Calculations on the reaction Ru(chd)(CO)3* → Ru(CO)3* + chd* on Al-terminated RuAl(100) precovered with 6.2 CH3 per nm² (1.61 nm² cell, chd: 1,3-cyclohexadiene) with harmonic transition-state theory on RPBE//rev-vdW-DF2 (remark: DFT didn't follow the whole path; may be too fast, as any rise to the separated fragments isn't counted; the reactant is unbound in this method, so this means little) yield a base-10 logarithm of the forward reaction rate constant in s⁻¹ at 200 °C of -11.1, a base-10 logarithm of the forward reaction rate constant in s⁻¹ at 300 °C of -7.0 and a base-10 logarithm of the forward reaction rate constant in s⁻¹ at 400 °C of -4.0.
With r²SCAN+rVV10, we obtain for a surface Co atom (bonded to H and 9 Co, and to Si of the adsorbate; 0.1 Å above the adsorbate-free surface's top heavy atom; one of 3 alike) beside the adsorbed product of the step SiH3* → SiH2* + H* (earlier: SiH4 dissociates at its bond to H) on bare Co(0001) (coverage 1.19 per nm²) (remark: the product may have lower forms) a Co-H bond distance of 1.68 Å, a minimum Co–Co bond length of 2.44 Å, a max. Co-Co bond distance of 2.56 Å and a cobalt–silicon bond distance to the adsorbate of 2.25 Å.
Calculations on an H atom (neighbours Zn at 1.65 Å (which has 3 O), Zn at 1.72 Å (3 O), Zn at 2.11 Å (4 O); nearest O at 2.50 and 2.65 Å) at interstitial H (charge -1; as H on metal; nearest metals Zn at 1.7 Å, Zn at 1.7 Å, Zn at 2.1 Å, Zn at 2.6 Å and In at 3.1 Å) in amorphous In-Zn-O with In:Zn = 1:5 with LAK on r²SCAN geometries (remark: such values missed their lab check, which had only other elements; a learned potential made the glass; usually not the lowest form at this charge) yield a ²H NMR quadrupolar coupling parameter C_Q of 0.067 MHz and an EFG asymmetry parameter η of 0.38.
With RPBE//r²SCAN+rVV10, we obtain for the reaction AlBr2* + F* + HBr(g) → AlBr3* + HF(g) at a top Al atom (originally bonded to 3 F and 3 O) on surface-fluorinated α-Al2O3(0001), 10.2 F nm⁻² (with surface reconstruction, 1.37 nm² surface cell) (remark: not checked against measurements; a state may be metastable; the surface has many rebuilt forms, and lower ones may exist) a reaction energy of the ligand's uptake of 0.69 eV.
Calculations on I trapped at a vacancy of Pt in PtAl2 (Fm-3m) (I next to 8 Al) with PBEsol on rescaled r²SCAN geometries (remark: not checked against measurements; the lowest interstitial has a host atom off its site, which may take a high barrier to reach; in the undisturbed crystal it would dissolve less, bind to vacancies much more strongly and perhaps move faster) yield an interstitial I–vacancy binding energy without zero-point correction (positive = attractive) of 2.32 eV and an I–vacancy binding energy (relative to interstitial I, positive for attraction, with r2SCAN ZPE correction) of 2.32 eV.
With r²SCAN ΔSCF on r²SCAN+rVV10 geometries, we obtain for a Cl atom (bonded to Si of the surface; Cl-surface Si 2.06 Å) of reacted Cl2 (split into 2 × Cl (on Si)) on Si0.5Ge0.5(100)-(2×1) slab whose dimer atoms each carry one Cl (adsorbed at an areal density of 0.82/nm²) (remark: not checked against measurements; one random arrangement of the alloy; other products may be lower) a Cl 2p3/2 core-level shift (CLS) from Cl bonded to Cl in the free Cl2 molecule of -3.17 eV, a Cl 2p3/2 BE shift due to initial-state effects (reference: Cl attached to one Cl in an isolated Cl2 molecule) of -0.53 eV and a final-state part of ΔBE(Cl 2p3/2) vs. Cl bonded to Cl in Cl2(g) of -2.64 eV.
Calculations on an In atom (bonded to 6 O; to 5 O without the defect; 2.61 Å from the defect) at interstitial H (charge -1; as a hydroxyl; nearest metals In at 2.6 Å, In at 2.8 Å, In at 2.8 Å, In at 2.8 Å and In at 3.2 Å) in amorphous In-Zn oxide (In:Zn = 2:1) with DFT (r2SCAN) (remark: such values missed their lab check, which had only other elements; a learned potential made the glass; it may ionize in a larger cell; metals trap two of the electrons, and in HSE06 such forms are almost never as stable as charge +1; includes a lasting rearrangement of the glass) yield a ¹¹⁵In quadrupole coupling C_Q (eQV_zz/h) of 261 MHz and an EFG asymmetry parameter η of 0.57.
Calculations on the homogeneous gas-phase protolytic reaction between Ta(CH3O)5 and HCl producing Ta(CH3O)4Cl and CH3OH with PBE0-D3(BJ)//ωB97X-D3(BJ) (remark: the same calculation in ωB97M-V missed its lab check on transition metals' reaction enthalpies) yield an enthalpy change from reactants to products at 298 K of -35.9 kJ/mol.
Calculations on Ca migration by the vacancy mechanism in WC (P-6m2) (on W's site, paired with a vacancy of W) with RPBE on r²SCAN geometries (remark: not checked against measurements; may not be converged with the cell's size) yield a binding energy of the solute–vacancy pair (positive values mean binding) of 1.53 eV.
With rev-vdW-DF2, we obtain for the band of the Si-O stretch of O bonded to In and Si (one mode per cell) at the reacting site after the step O-SiMe3* + InMe3 → O-InMe2* + SiMe4 (earlier: SiMe3(NMe2) binds at O-H and loses NMe2 as HNMe2) on α-cristobalite SiO2(101) surface with 4.9 single silanol groups per nm² (slab model with a cell area of 1.6 nm²) (remark: the product may have lower forms) a ⟨d⟩ of the stretching bonds of 1.608 Å.
Calculations on the reaction Ti(N(CH3)2)Cl* → Ti(N(CH3)2)* + Cl* on Si/Ti-terminated C54-TiSi2(131) (axes a < b < c) with r²SCAN+rVV10//rev-vdW-DF2 (remark: the same calculation in rev-vdW-DF2 missed its lab check; the saddle has no imaginary mode on a rigid slab) yield an activation barrier relative to the adsorbed reactant of 1.42 eV.
Calculations on the gas-phase reaction HfCp2Cl2 + Si(NH2)4 → Hf(NH2)CpCl2 + Si(NH2)3(cyclo[CHCHCHCHCH]) (second reactant: a molecular model of an amino group; surface modeled: silicon nitride) with ωB97M-V//ωB97X-D3(BJ) (remark: another of the model's groups binds in the highest saddle, which may lie too low) yield an Eckart-barrier tunneling enhancement factor at the highest saddle point at 100 °C of 1, an Eckart-barrier tunneling enhancement factor at the highest saddle point at 200 °C of 1, an Eckart-barrier tunneling enhancement factor at the highest saddle point at 300 °C of 1 and an Eckart-barrier tunneling enhancement factor at the highest saddle point at 400 °C of 1.
Calculations on a 4-atom Bi cluster on bare Ge(100), with buckled dimers (p(2×2)) (lowest form found, unreacted with the surface) with HSE06+D3(BJ)//r²SCAN+rVV10 (remark: the same calculation in r2SCAN+rVV10 missed its lab check) yield an E_bind per atom, free-atom reference (positive = stable) of 3.16 eV and an energy to split into supported clusters of 2 and 2 atoms of 0.08 eV.
With r²SCAN ΔSCF on r²SCAN+rVV10 geometries, we obtain for a surface Si atom (bonded to 3 N, and to C of the adsorbate; 0.3 Å below the adsorbate-free surface's top heavy atom) beside reacted Mo(CO)6 (split into C5MoO5 (on N and Si) and CO (on N and Si)) on clean β-Si3N4(0001) surface (adsorbed at an areal density of 0.67/nm²) (remark: its lab check passed, but had no case like this; the surface is metastable, as it has a lower form; other products may be lower) a Si 2p3/2 BE (vs. E_vac of the adsorbate-free surface, one-point calibration to experiment) of 107.15 eV, a silicon 2p3/2 core-electron binding energy shift (ΔCEBE) from the same level in the substrate of 0.35 eV, an initial-state part of BE(Si 2p3/2) − BE(substrate Si 2p3/2) of 0.62 eV and a final-state term of ΔEB(Si 2p3/2) relative to the substrate peak of -0.27 eV.
Calculations on an O atom (neighbours Ga at 1.85 Å (which has 4 O), Ga at 1.96 Å (4 O), Zn at 2.01 Å (4 O), Ga at 2.25 Å (5 O); 3.12 Å from the defect) at an O vacancy (charge +2; the missing O was bonded to 1 Ga and 2 Zn; nearest metals Ga at 2.3 Å, Zn at 2.9 Å, Ga at 2.9 Å, Zn at 2.9 Å and Ga at 3.3 Å) in amorphous Ga-Zn-O with Ga:Zn = 5:1 (broadened by 1 eV, energy scale aligned to the experimental peak of ZnO) with r²SCAN with half a core hole (remark: not checked against measurements; a learned potential made the glass) yield a peak absorption cross section at the oxygen K edge (1st peak out of 4) of 1.51 Mb, a peak absorption cross section at the oxygen K edge (2nd peak out of 4) of 0.76 Mb, a peak absorption cross section σ_peak at the oxygen K edge (3rd peak out of 4) of 0.85 Mb and an O K-edge XAS peak cross-section (peak 4 of 4) of 0.64 Mb.
With rev-vdW-DF2, we obtain for the band of the antisymmetric Si-Cl stretch of Cl bonded to Si (one mode per cell) at the reacting site after the step SiHCl3(g) → SiHCl2* + Cl* (at the two atoms of one dimer (bare Si and bare Si)) on otherwise chlorine-saturated 2×1 silicon (001) surface (slab model with a cell area of 2.4 nm²) (remark: the product may have lower forms) a ⟨d⟩ of the stretching bonds of 2.053 Å.
With harmonic transition-state theory on r²SCAN+rVV10//rev-vdW-DF2, we obtain for the reaction NiO(iPr-dad)* → NiO* + iPr-dad* on Ni(111) (iPr-dad: 1,4-diisopropyl-1,4-diazabutadiene) (remark: the same calculation in rev-vdW-DF2 missed its lab check on barriers) a 300 °C reverse rate constant per site at unit coverages, log10(k/s⁻¹) of 10.2.
With rev-vdW-DF2//r²SCAN+rVV10, we obtain for the etch step Cl2(g) → Cl (on 1 O and 2 Zr) + Cl (on 1 Zr) (Cl2 breaking its Cl-Cl bond) on clean monoclinic ZrO2(001) surface (lateral cell size: 1.07 nm²) (remark: not checked against measurements; the molecule's bond ends only stretched, and its full parting wasn't followed; the surface is metastable, as it has a lower form) an E_rxn (product minus isolated reactants) of -0.92 eV.
Calculations on a Cl atom (bonded to Ge, and to Si of the surface) of intact adsorbed GeCl4 on bare (010) surface of NiSi (space group Pnma, b < a and b < c) (adsorbed at an areal density of 0.89/nm²) with PBEsol ΔSCF on r²SCAN+rVV10 geometries (remark: its lab check passed, but had no case like this; the thin slab distorts; the surface is metastable, as it has a lower form; partly dissociated, with a bond stretched by over 18%; at best metastable, as a reacted form is lower) yield a Cl 2p3/2 binding energy (referenced to the Fermi level, calibrated to one measured line) of 199.11 eV.
Calculations on a perovskite cell of 8 BaTiO3 units with co-substitution of 4 Ba by La and 4 Ti by Al (a single unstressed quasirandom cell of Cc symmetry, pseudocubic lattice parameters a ≤ b ≤ c) with r²SCAN+rVV10 (remark: not checked against measurements) yield a cell length a of 3.886 Å, a b-axis length of 3.886 Å, a lattice parameter c of 3.894 Å, a formula-unit volume of 58.81 Å³ and a mean interoctahedral B–X–B bond angle of 175.5 °.
Calculations on an In atom (with a share of the trapped electrons; neighbours O at 2.12, 2.23, 2.33, 2.47 and 2.53 Å; nearest metal In at 3.02 Å; 4.18 Å from the defect) at interstitial H (charge -1; as a hydroxyl; nearest metals Zn at 2.4 Å, Zn at 2.5 Å, Ga at 2.9 Å, Ga at 3.2 Å and In at 3.3 Å) in a-In–Ga–Zn–O with cation ratio In:Ga:Zn = 3:1:2 with DFT (r2SCAN) (remark: a learned potential made the glass; it may ionize in a larger cell; metals trap two of the electrons, and in HSE06 such forms are almost never as stable as charge +1; includes a lasting rearrangement of the glass) yield a change in s-orbital occupation in the atomic sphere relative to the same atom in the defect-free structure of 0.13.
With DFT (r2SCAN), we obtain for F at the C position neighboring Ga at the Si position (F(C)–Ga(Si)) in 4H-SiC (4H, 0 charge state, an Si site coordinated by 4 C (1.89–1.90 Å) and an C site coordinated by 4 Si (1.89 Å)) (remark: such values missed their lab check) a C 1s binding-energy shift from the defect-free crystal in the initial-state approximation (average of 2 atoms 3.2 Å from the defect center) of 0.35 eV, a Si 2p binding-energy shift from the defect-free crystal in the initial-state approximation (average of 2 atoms 3.6 Å from the defect center) of -0.10 eV, a Si 2p binding-energy shift from the defect-free crystal in the initial-state approximation (average of 2 atoms 3.8 Å from the defect center) of -0.07 eV, an initial-state C 1s core-level shift ΔEB with respect to the perfect crystal for the atom at 3.9 Å from the defect centre of 0.33 eV, an initial-state C 1s core-level shift ΔEB with respect to the perfect crystal for the atom at 5.2 Å from the defect centre of 0.20 eV and an initial-state Si 2p core-level shift ΔEB with respect to the perfect crystal for the atom at 5.4 Å from the defect centre of 0.20 eV.
Calculations on Al,Cl-codoped polar orthorhombic ZrO2 (Pca2₁) with Al on 3.12% of cation sites and Cl on 1.56% of anion sites (stress-free, one Zr31AlO63Cl SQS, homogeneous ferroelectric reversal along the tetragonal-mediated path) with DFT (PBEsol) (remark: not checked against measurements) yield an energy barrier for polarization reversal of 34.9 meV per formula unit, a relative energy of the reversed state (initial state = 0, dopants not redistributed) of 25.7 meV per formula unit and a half the switched polarization along c of 46.2 μC/cm².
With DFT (r2SCAN), we obtain for an O atom (bonded to 2 Ga and 1 Zn; to 2 Ga and 2 Zn without the defect; 2.87 Å from the defect) at interstitial H (charge +1; as a hydroxyl; nearest metals Zn at 2.5 Å, In at 2.7 Å, Zn at 3.0 Å, Zn at 3.1 Å and Ga at 3.4 Å) in amorphous InGaZnO4 with a low mass density of 5.24 g cm⁻³ (remark: such values missed their lab check; a learned potential made the glass; includes a lasting rearrangement of the glass) a C_Q(¹⁷O) of 5.00 MHz and an EFG asymmetry parameter η of 0.33.